Formula  Case  Method  Remark  Result
SiO2(101) (α-cristobalite, 4.9 NH2/nm²)  reaction N-H* + InMe3 → N-InMe2* + CH4 (first ligand exchange), calculated in a cell of 1.63 square nanometers  HSE06-D3(BJ)//r2SCAN+rVV10  r2SCAN+rVV10 missed its lab check on barriers; the surface is metastable, as it has a lower form  E(TS) − E(adsorbed reactants) 1.38 eV; ΔE‡ relative to separated reactants 0.20 eV; E(TS) − E(adsorbed products) 1.60 eV
otherwise H-covered Si(001)-2×1 with unrebonded SB steps  reaction AsH2C(CH3)3(g) → AsHC(CH3)3* + H* (dissociative adsorption) at two neighbouring atoms of a step's edge (bare Si and bare Si), 4.73 nm² cell  RPBE//r2SCAN+rVV10  r2SCAN+rVV10 missed its lab check on barriers; a spin crossing wasn't calculated  surface reaction barrier from the adsorbed reactant, E_act 0.07 eV; apparent activation energy (TS relative to the separated reactants) -0.05 eV; reverse barrier from an intermediate 1.49 eV